Calculated properties

With LDA, we obtain for the (010) surface of Y6PSe3S2 (space group C2/m) (17.7 Å film) a work function Φ of 2.98 eV.
With rVV10, we obtain for an atomically thin sheet of hexagonal NbTe₂ (space group P6₃/mmc) (3-layer) a work function Φ of 4.78 eV.
With MS1, we obtain for the (001) surface of NbNi2 (space group I4/mmm) (3.9 Å film) a work function Φ of 4.86 eV.
With HSE06, we obtain for monoclinic Sc₄FeBi (001) (space group C2/c) (7.7 Å thick film) a work function Φ of 3.34 eV.
With LDA, we obtain for tetragonal ZrTa₅Nb₄ (101) (space group P4/mmm) (9.7 Å thick film) a work function Φ of 3.36 eV.
Calculations on the (110) surface of Ca2PtPd (space group Fm-3m) (9.7 Å film) with PBEsol yield a work function Φ of 3.07 eV.
Calculations on the (110) surface of LaYAgZn (space group P4mm) (5.1 Å film) with HSE06 yield a work function Φ of 2.96 eV.
Calculations on tetragonal Ti₅AlSn₂ (101) (space group I4/mcm) (11.5 Å thick film) with HSE06 yield a work function Φ of 3.82 eV.
Calculations on a (001) film of Au4Ag3In2 (about 8 Å thick (on the ordered crystal's own axes), with Sn for the outermost Ag) with r2SCAN yield a work function Φ of 4.65 eV.
With HISS, we obtain for orthorhombic LaNiAu₂ (010) (space group Cmcm) (14.6 Å thick film) a work function Φ of 2.63 eV.
Calculations on tetragonal Ir₃Zn (100) (space group I4/mmm) (5.7 Å thick film) with r2SCAN+D3(BJ) yield a work function Φ of 5.34 eV.
Calculations on monoclinic YSc₅P₆ (010) (space group C2/m) (11.3 Å thick film) with N12 yield a work function Φ of 3.94 eV.